We ran HSE06 hybrid DFT on Ca<sub>5</sub>Pb<sub>3</sub> (10-11) [P6<sub>3</sub>/mcm, no. 193] (thickness t = 10.4 Å) and found that its calculated band gap is 0.2 eV.
When Pt substituting for Al in PdAl2 [Fm-3m] (1 in 32) is calculated with MS-PBEl (remark: doubtful: it includes the strain energy of another functional's geometry), the substitution energy is 0.6 eV.
When the (10-10) surface of UPtIn [P-62m] (12.6 Å film) is calculated with DFT-LDA (remark: doubtful: it includes the strain energy of another functional's geometry), the surface energy is 1.7 J/m².
We ran SevenNet-0 (machine-learned potential) on the (10-11) surface of AlB2-type ScB2 [P6/mmm] (12.8 Å film) and found that its surface energy is 1.8 J/m².
When the point defect Sb<sub>Se</sub> (site 2 of 8) in Hf<sub>2</sub>ZrSnSe<sub>8</sub> [P3m1, no. 156] (1 out of 24) is calculated with vdW-DF2, the calculated gap between filled and empty levels is 0.000 eV.
When a (10-10) film of TiCu2 (about 7 Å thick, with Ag for the outermost Cu) is calculated with HSE06 hybrid DFT, the work function is 4.6 eV.
We ran DFT (PBEsol) on MgAg8Sn2 [C2/m] and found that its lowest optical phonon at the zone centre (negative if imaginary) is 61.49 cm⁻¹.
We ran r2SCAN+SOC on PtPb<sub>2</sub> (100) [I4/mcm, no. 140] (thickness t = 13.9 Å) and found that its surface energy is 0.3 J/m².
We ran DFT (PBEsol) on the point defect S<sub>O</sub> in RaBiO<sub>2</sub>I [C2/c, no. 15] (1 out of 12) and found that its substitution energy is 2.6 eV.
When Ta<sub>4</sub>Ru<sub>3</sub>Al (110) [P4/mmm, no. 123] (thickness t = 10.6 Å) is calculated with r2SCAN+D3(BJ)-ATM, the work function is 4.5 eV.
We ran DFT (PBEsol) on the neutral point defect Ir<sub>Co</sub> in W<sub>2</sub>Ir<sub>3</sub>Co<sub>3</sub> [P-6m2, no. 187] (24-atom simulation cell) and found that its density of states within about 0.4 eV of the Fermi level is 0.723 states/eV per atom, its spin polarisation near the Fermi level is 2.97 % and its largest spin moment on one atom is 0.510 μB.
We ran DFT (PBEsol) on the (0001) surface of Sc4HfAl2 [R-3m] (7.3 Å film) and found that its surface energy is 1.3 J/m².
When an atomically thin sheet of SnGeSSe [P2<sub>1</sub>/m, no. 11] (1-layer) is calculated with DFT-LDA, the electron affinity is 3.9 eV.
We ran r2SCAN meta-GGA on Sr<sub>2</sub>MoWO<sub>8</sub> [I-4m2, no. 119] and found that its volume is 17 Å³ per atom.
We ran DFT (PBEsol) on the neutral point defect V<sub>Co</sub> (14-fold site) in FeCo<sub>3</sub>Al<sub>2</sub> [P4/mmm, no. 123] (supercell size: 24 atoms, reference: pure elements) and found that its defect formation energy is 1.5 eV.
When beta-CsBiS<sub>2</sub> (001) [P2<sub>1</sub>/c, no. 14] (thickness t = 3.6 Å) is calculated with DFT (PBEsol), the ionization potential is 4.4 eV.
When the point defect Pb<sub>Ga</sub> (next to 3 As and 1 P) in Ga<sub>2</sub>AlPAs<sub>2</sub> [C2, no. 5] (1 out of 12) is calculated with r2SCAN+SOC (remark: doubtful: it includes the strain energy of another functional's geometry), the substitution energy is 2.2 eV.
We ran DFT-LDA on FeNbF<sub>6</sub> [Fm-3m, no. 225] and found that its density of states within about 0.4 eV of the Fermi level is 0.572 states/eV per atom, its spin polarisation near the Fermi level is -92.96 % and its largest spin moment on one atom is 3.515 μB.
When the point defect Ag<sub>Ir</sub> in TiIr<sub>2</sub>Al [I4/mmm, no. 139] (1 out of 16) is calculated with r2SCAN+SOC, the substitution energy is 2.5 eV.
We ran HISS+SOC on Pb<sub>5</sub>CdS<sub>6</sub> [P-3m1, no. 164] (remark: doubtful) and found that its mean electron mass is 0.29 electron masses.
When Mn2Fe3 [C2/m] is calculated with DFT (PBEsol), the energy of formation is 0.1 eV per atom.
We ran r2SCAN meta-GGA on a (110) film of Co2AlSi (about 8 Å thick (on the ordered crystal's own axes), with In for the outermost Al) and found that its density of states within about 0.2 eV of the Fermi level is 0.370 states/eV per atom and its largest spin moment on one atom is 0.751 μB.
When the (100) surface of BaCuSi [P4/nmm] (10.4 Å film) is calculated with r2SCAN+SOC, the calculated band gap is 0.0 eV.
When BeCu2SnS4 [C2] is calculated with HSE06 hybrid DFT, the onset of strong absorption (10 per μm) is 2.460 eV, the reflectance at 589 nm is 26.72 %, the refractive index at 589 nm is 3.120, the extinction coefficient at 589 nm is 0.236, the refractive index at 193 nm is 2.280 and the extinction coefficient at 193 nm is 1.512.
We ran r2SCAN meta-GGA on BaPtNiAl5 [Imm2] and found that its lattice constant a is 4.131 Å, its lattice constant b is 7.206 Å, its lattice constant c is 10.31 Å, its density is 5.689 g/cm³, its mean distance to the nearest neighbour is 2.541 Å and its shortest distance between two atoms is 2.259 Å.
We ran DFT (PBEsol) on NaCNS (110) [Pnma, no. 62] (thickness t = 9.6 Å) and found that its calculated band gap is 3.3 eV.
We ran BEEF-vdW on cubic inverse perovskite Ca<sub>3</sub>SiO and found that its bulk modulus is 58 GPa.
We ran DFT (PBEsol) on AuIn<sub>8</sub> [I4/mmm, no. 139] (remark: without LO-TO splitting) and found that its top optical phonon is 117 cm⁻¹.
We ran r2SCAN+SOC on the In_Al defect in AlZnAg2Te4 [I-4] (site fraction 1/4) and found that its density of states within about 0.4 eV of the Fermi level is 0.468 states/eV per atom.
When a (110) film of Ca4ZrPd5 (about 10 Å thick ({110} on the underlying cubic axes), with Cd for the outermost Ca) is calculated with r2SCAN meta-GGA, the work function is 4.2 eV.
When YLuO<sub>3</sub> [Pnma, no. 62] is calculated with DFT (PBEsol), the onset of strong absorption (10 per μm) is 5.076 eV, the reflectance at 589 nm is 14.46 %, the refractive index at 589 nm is 2.227, the extinction coefficient at 589 nm is 0.000, the refractive index at 193 nm is 2.710 and the extinction coefficient at 193 nm is 1.134.
We ran HSE06 hybrid DFT on Ag<sub>2</sub>CuZn<sub>3</sub> (010) [Cmmm, no. 65] (thickness t = 6.3 Å) and found that its work function is 4.4 eV.